## VNi2Ga (space group No. 123)
GGA-PBEsol results
lowest q = 0 optical phonon frequency ν_opt (minus sign if imaginary): 152.7 cm-1